| crystal | symmetry | system | functional | result |
|---|---|---|---|---|
| CaCo2Si2N | I4/mmm | - | MACE-MPA-0 (machine-learned potential) | formation energy per atom -0.76 eV/atom |
| AuAsTe4 | C2/m | 6 GPa | r²SCAN | mean density of states in a window of roughly ±0.2 eV centred on E_F 0.428 states/eV per atom |
| SrLaAgCu | F-43m | - | r2SCAN+SOC | mean density of states in a window of roughly ±0.2 eV centred on E_F 0.755 states/eV per atom; average v_F 4.243 10⁵ m/s |
| MoPt5 | P2/m | - | r²SCAN | volume per atom 15.3 A^3/atom |
| Hf2SiC | P63/mmc | fixed Hf2SiN cell | MS2 | calculated VBM–CBM gap 0.00 eV |
| NaKInGaF6 | F-43m | - | GGA-PBEsol | formation energy per atom -2.56 eV/atom |
| BiScO2S | P4mm | - | r2SCAN+D3(BJ) | lowest zone-center optical phonon frequency (negative if imaginary) 44.85 cm⁻¹; average ε_∞ 6.586; long-wavelength refractive index n_∞ averaged over polarisation directions 2.566; birefringence Δn (n_e − n_o) -0.333 |
| Cd5SeTe4 | R3m | - | r²SCAN | hole effective mass m_h* harmonically averaged over directions 0.218 mₑ |